Calculated properties

According to DFT-HSE06, Mg on Hf's site next to Y on Hf's site in monoclinic HfO2 (P21/c) (in its lowest form at each charge) (remark: the supercell may bias an open shell's anisotropy; not checked against measurements) has a formation energy sensitivity to equibiaxial tensile strain in the (001) plane for the defect with charge 0, ∂E_form/∂ε of -109 meV/% and a slope of defect formation energy vs. axial tensile strain, uniaxial stress in the [100] direction, q = 0 of -73 meV/%. At the DFT-HSE06 level, the Zr_{Si}–Zr_{Si} center in alpha-quartz SiO2 (P3221, No. 154) (in its lowest form at each charge) (remark: the supercell may bias an open shell's anisotropy; depends on the cell's size; not checked against measurements) shows a strain derivative of the defect formation energy, dE_f/dε, for biaxial tension in the (001) plane, q = +1, EF at the VBM of -85 meV/%, a strain derivative of the defect formation energy for uniaxial stress along [100] (tensile strain positive), charge state +1, EF at the VBM, minimum over defect orientations of -70 meV/% and a max. dE_f/dε over orientations (uniaxial stress ∥ [100], tensile ε > 0, q = +1, EF = E_VBM) of -6 meV/%. At the DFT-r2SCAN level, the La_{Hf}–Si_{Hf} center in zircon-type HfSiO4 (in its lowest form at each charge) (remark: the supercell may bias an open shell's anisotropy; not checked against measurements) shows a strain derivative of the defect formation energy, dE_f/dε, for biaxial tension in the (001) plane, q = -2, EF at the VBM of -424 meV/%, a strain derivative of the defect formation energy for uniaxial stress along [100] (tensile strain positive), charge state -2, EF at the VBM, minimum over defect orientations of -203 meV/% and a max. dE_f/dε over orientations (uniaxial stress ∥ [100], tensile ε > 0, q = -2, EF = E_VBM) of -200 meV/%.